First-principles data

We ran r²SCAN+rVV10 on tetragonal Sr4Bi2N (I4/mmm, No. 139) and found that its interband contribution to ε2 at 0.5 eV is 23, its interband contribution to ε2 at 0.75 eV is 7.3, its interband contribution to ε2 at 1 eV is 6.5, its interband contribution to ε2 at 1.25 eV is 8.2, its interband contribution to ε2 at 1.5 eV is 0.62 and its interband contribution to ε2 at 2 eV is 0.40.
When orthorhombic Hf3Cu2Zn9 (Immm, No. 71) is calculated with r²SCAN, the interband contribution to ε2 at 3 eV is 11 and the interband contribution to ε2 at 5 eV is 11.
When tetragonal Y2Pd4GaGe3 (P-4m2, No. 115) is calculated with r²SCAN, the interband contribution to ε2 at 3 eV is 7.3 and the interband contribution to ε2 at 5 eV is 7.0.
We ran r²SCAN on rhombohedral LaMgAu4Zn2 (R-3m, No. 166) and found that its interband contribution to ε2 at 0.5 eV is 66, its interband contribution to ε2 at 0.75 eV is 55, its interband contribution to ε2 at 1 eV is 55, its interband contribution to ε2 at 1.25 eV is 36, its interband contribution to ε2 at 1.5 eV is 25 and its interband contribution to ε2 at 2 eV is 15.
We ran r²SCAN on MgZr3Rh2 (P4mm) and found that its interband contribution to ε2 at 3 eV is 16 and its interband contribution to ε2 at 5 eV is 10.
When cubic Eu3Ni4Ga4 (I-43m, No. 217) is calculated with r²SCAN, the interband contribution to ε2 at 3 eV is 11 and the interband contribution to ε2 at 5 eV is 5.6.
When tetragonal SrCa2Au2 (P4/mbm, No. 127) is calculated with r²SCAN, the interband contribution to ε2 at 0.5 eV is 57, the interband contribution to ε2 at 0.75 eV is 39, the interband contribution to ε2 at 1 eV is 35, the interband contribution to ε2 at 1.25 eV is 28, the interband contribution to ε2 at 1.5 eV is 20 and the interband contribution to ε2 at 2 eV is 7.9.
We ran r²SCAN on trigonal Zn2Al7 (P-31m, No. 162) and found that its interband contribution to ε2 at 3 eV is 7.8 and its interband contribution to ε2 at 5 eV is 1.4.
When CaCu3Co4O12 (Im-3) is calculated with r²SCAN+U, the interband contribution to ε2 at 3 eV is 8.8 and the interband contribution to ε2 at 5 eV is 5.9.
When Sr2CuZnGa2 (Ibam) is calculated with r²SCAN, the interband contribution to ε2 at 3 eV is 6.7 and the interband contribution to ε2 at 5 eV is 4.7.
When NbMnRhGa (F-43m) is calculated with r²SCAN, the interband contribution to ε2 at 0.5 eV is 49, the interband contribution to ε2 at 0.75 eV is 37, the interband contribution to ε2 at 1 eV is 32, the interband contribution to ε2 at 1.25 eV is 27, the interband contribution to ε2 at 1.5 eV is 23 and the interband contribution to ε2 at 2 eV is 31.
When tetragonal ScHf3Ga12 (P4mm, No. 99) is calculated with r²SCAN, the interband contribution to ε2 at 3 eV is 25 and the interband contribution to ε2 at 5 eV is 11.
When orthorhombic Ba3Pd2Al9 (Immm, No. 71) is calculated with r²SCAN, the interband contribution to ε2 at 0.5 eV is 35, the interband contribution to ε2 at 0.75 eV is 35, the interband contribution to ε2 at 1 eV is 28, the interband contribution to ε2 at 1.25 eV is 24, the interband contribution to ε2 at 1.5 eV is 24 and the interband contribution to ε2 at 2 eV is 22.
When hexagonal LaMn3Ge2 (P63/mmc, No. 194) is calculated with r²SCAN, the interband contribution to ε2 at 3 eV is 11 and the interband contribution to ε2 at 5 eV is 10.
When tetragonal FeNi2Cu (I4/mmm, No. 139) is calculated with r²SCAN, the interband contribution to ε2 at 0.5 eV is 42, the interband contribution to ε2 at 0.75 eV is 36, the interband contribution to ε2 at 1 eV is 24, the interband contribution to ε2 at 1.25 eV is 22, the interband contribution to ε2 at 1.5 eV is 24 and the interband contribution to ε2 at 2 eV is 32.
We ran r²SCAN on orthorhombic ScMo5 (Cmmm, No. 65) and found that its interband contribution to ε2 at 0.5 eV is 67, its interband contribution to ε2 at 0.75 eV is 61, its interband contribution to ε2 at 1 eV is 49, its interband contribution to ε2 at 1.25 eV is 44, its interband contribution to ε2 at 1.5 eV is 44 and its interband contribution to ε2 at 2 eV is 33.